tetragonal GaAu₂LuS₄ (I4̄); DD-RSH-CAM+SOC; calculated minimum direct band gap 2.004 eV